Computed values

## Li2VO3 (Cc), spins ferromagnetic
r2SCANh results
largest spin moment on one atom: 0.834 μB

## trigonal Ga1 In1 O6 Sc2 (P-3m1), +0.75% uniaxial strain along [0001]
PBE results
remark: without LO-TO splitting
top optical phonon: 629 cm⁻¹

## monoclinic Ge2 Ir1 Pt7 Si6 (Pm), on the lattice of IrNi7Ge2Si6
r2SCAN results
density of states within about 0.4 eV of the Fermi level: 0.185 states/eV per atom

## CaZrSn2Si2 (Imm2)
PBEsol results
density of states within about 0.2 eV of the Fermi level: 0.536 states/eV per atom

## orthorhombic Ca1 S3 (Pmm2)
optB86b-vdW results
mean Fermi velocity: 13.08 10⁵ m/s

## rhombohedral Co1 O1 Pt1 Se1 (R3m)
PBEsol results
mean Fermi velocity: 3.009 10⁵ m/s

## rutile SnO2 (P42/mnm), +3% uniaxial strain along [001]
PBEsol results
mean transverse strain: -1.079 %

## orthorhombic Ge1 Si1 V2 (Pmmm)
PBE results
remark: doubtful
mean Fermi velocity: 3.971 10⁵ m/s

## trigonal Al1 As2 Ga1 (P3m1), +1% biaxial strain in the (0001) plane
AM05 results
remark: without LO-TO splitting
top optical phonon: 349 cm⁻¹

## rhombohedral Au1 Cs1 F2 (R-3m)
r2SCAN+D3(BJ) results
remark: doubtful: it includes the strain energy of another functional's geometry
energy of formation: -1.53 eV per atom

## orthorhombic As2 Cd1 Si1 (Aem2)
PET-OMAD-S (machine-learned potential) results
bulk modulus: 62 GPa

## trigonal S2 Se1 Zn3 (P3m1), at 4 GPa
MACE-MPA-0 (machine-learned potential) results
volume: 20.2 Å³ per atom

## orthorhombic Nb1 Si2 Ta1 (Pmm2)
PBEsol results
lattice constant a: 3.237 Å
lattice constant b: 3.978 Å
lattice constant c: 4.857 Å
density: 8.762 g/cm³
mean distance to the nearest neighbour: 2.645 Å
shortest distance from Ta to its first shell of neighbours: 2.645 Å

## perovskite BaZrS3 (Pnma)
r2SCAN results
remark: doubtful
mean electronic relative permittivity: 6.614
long-wavelength refractive index (mean over directions): 2.572

## trigonal Pd3 Se5 Te1 (P31m)
PET-MAD-S 1.6 (machine-learned potential) results
bulk modulus: 39 GPa

## orthorhombic Au1 O2 (Fmmm), +3% biaxial strain in the (001) plane, other dimensions held
rev-vdW-DF2 results
density of states within about 0.2 eV of the Fermi level: 0.841 states/eV per atom
mean Fermi velocity: 2.309 10⁵ m/s
energy relative to the unstrained cell: 15.15 meV/atom
mean in-plane stress, positive in tension: 5.009 GPa

## orthorhombic Hf2 Nb1 Si4 Ta1 (Pmmm)
MACE-MPA-0 (machine-learned potential) results
volume: 16.7 Å³ per atom

## O1 Sn1, sheet
r2SCAN results
remark: without LO-TO splitting
top optical phonon: 637 cm⁻¹

## orthorhombic As1 In5 Sb4 (Imm2)
LAK results
remark: doubtful: it includes the strain energy of another functional's geometry
energy of formation: -0.35 eV per atom

## face-centered cubic Ni
LDA results
bulk modulus: 255 GPa
measured: bulk modulus = 190 GPa (polycrystal, 300 K)

## rhombohedral GeSe
PBE results
elastic constant C33: 35.16 GPa
elastic constant C44: 27.29 GPa
Poisson's ratio (Hill average): 0.222
longitudinal speed of sound in a polycrystal: 3.612 km/s
transverse speed of sound in a polycrystal: 2.159 km/s
elastic Debye temperature: 247.2 K

## Mn2Co3Ni3 (P-4m2)
PBEsol results
energy of formation: 0.00 eV per atom

## NbMoN2 (P-6m2)
PW91 results
energy of formation: -0.85 eV per atom

## monoclinic O2 Si1 (C2), +0.75% biaxial strain in the (001) plane
PBE results
remark: doubtful
hole mass (harmonic mean over directions): 4.707 m_e